At the r2SCAN with the gap of HSE06, with independent particles level, tetragonal AgZn$_{2}$InTe$_{4}$ (space group I-42m) shows a highest principal long-wave refractive index of 2.86 and an energy of the single oscillator that stands for its dispersion of 4.0 eV.
According to r2SCAN with the gap of HSE06, with independent particles, Cu2ZnSiTe4 (space group I-4) has a highest principal long-wave refractive index of 3.13 and an energy of the single oscillator that stands for its dispersion of 3.6 eV.
At the r2SCAN with the gap of HSE06, with independent particles level, Ca2YNbO6 (space group P21/c) shows a highest principal long-wave refractive index of 2.02 and an energy of the single oscillator that stands for its dispersion of 9.0 eV.
According to r2SCAN with the gap of HSE06, with independent particles, monoclinic lanthanum oxyorthosilicate has a highest principal long-wave refractive index of 1.87 and an energy of the single oscillator that stands for its dispersion of 10.9 eV.
At the r2SCAN with the gap of HSE06, with independent particles level, rhombohedral Sr$_{3}$Ta$_{2}$O$_{8}$ (space group R-3m) shows a highest principal long-wave refractive index of 1.87 and an energy of the single oscillator that stands for its dispersion of 10.6 eV.
At the r2SCAN with the gap of HSE06, with independent particles level, tetragonal ZnBeTe$_{2}$ (space group P-4m2) shows a highest principal long-wave refractive index of 2.69 and an energy of the single oscillator that stands for its dispersion of 5.5 eV.
At the r2SCAN+rVV10 with the gap of G0W0@r2SCAN, with independent particles level, monoclinic In$_{5}$As$_{3}$S$_{3}$ (space group Cm) (gap: G0W0) shows a highest principal long-wave refractive index of 2.84 and an energy of the single oscillator that stands for its dispersion of 4.2 eV.
According to r2SCAN with the gap of HSE06, with independent particles, tetragonal Ag$_{2}$ZnGeTe$_{4}$ (space group I-4) has a highest principal long-wave refractive index of 3.26 and an energy of the single oscillator that stands for its dispersion of 2.5 eV.
According to r2SCAN with the gap of HSE06, with independent particles, cubic Na$_{3}$LaO$_{3}$ (space group Pm-3m) has a highest principal long-wave refractive index of 1.77 and an energy of the single oscillator that stands for its dispersion of 7.3 eV.
According to r2SCAN, with independent particles, layered perovskite strontium orthotitanate (gap: own) has a highest principal long-wave refractive index of 2.19 and an energy of the single oscillator that stands for its dispersion of 6.5 eV.
According to r2SCAN with the gap of HSE06, with independent particles, SnGeO4 (space group P3121) has a highest principal long-wave refractive index of 1.76 and an energy of the single oscillator that stands for its dispersion of 9.4 eV.